First-principles data

Compound & Case & Functional & Remark & ε(+1/0) − E_VBM, 4H-SiC [eV] & ε(0/-1) − E_VBM, 4H-SiC [eV] \\
\hline
nitrogen substituted for carbon near the interface of SiO2 with the (11-20) face of 4H-SiC & 2.4 Å into the 4H-SiC from interface 1 & HISS & one site in one model; the same calculation in HSE06 missed its lab check & 1.89 & 2.40 \\